First-principles data

[r2SCAN+rVV10] Sc3AsO6 in #11: magnetic moment per atom = 0.00 μB per atom
[DFT (r2SCAN)] NaTaWN4 in #2: average volume per atom = 13.8 Å³/atom
[r2SCAN+rVV10] Ru2WO7 in #14: ΔH_f = -1.60 eV per atom
[r2SCAN+rVV10] SiSeF8 in #2: computed VBM–CBM gap = 5.74 eV
[DFT (r2SCAN)] HfO2 in #12: magnetic moment per atom = 0.00 μB per atom
[r2SCAN+rVV10] Ni2Sb2Se5 in #12: largest local moment = 1.29 μB, μ_0M_s = 0.00 T, abs((N_↑ − N_↓)/(N_↑ + N_↓)) at E_F = 0.00 %, energy by which FM order is favored over the best competing order = -98 meV per magnetic atom
[DFT (r2SCAN)] HfPtGe in #62: computed VBM–CBM gap = 0.00 eV
[r2SCAN+rVV10] Ni2H(OH) in #164: ΔH_f = -0.42 eV per atom
[DFT (PBEsol)] ScPd2Al4 in #166: bulk modulus = 122 GPa
[DFT (r2SCAN)] LuScVFe3 in P213, (201) surface: work function = 3.30 eV
[r2SCAN+U] CuMoO4 in I41md: density = 5.69 g/cm^3
[DFT (r2SCAN)] Ti3NbGe2 in Pmm2: average volume per atom = 16.3 Å³/atom
[r2SCAN+U+rVV10] MnF3 in #19: ΔH_f = -2.69 eV per atom; vs experiment: MnF3 (C2/c): formation enthalpy = -1071 kJ/mol, or -2.775 eV/atom (298.15 K)
[hybrid DFT (HSE06)] Mg2ScCr3O6(CO3)2 in #1: computed VBM–CBM gap = 4.37 eV
[DFT (r2SCAN)] Li2BaSn in #59, (010)-oriented surface: work function = 2.54 eV
[DFT (r2SCAN)] Nb8Mn12Be3Al in #10, (101)-oriented surface: E_surf = 2.56 J m⁻²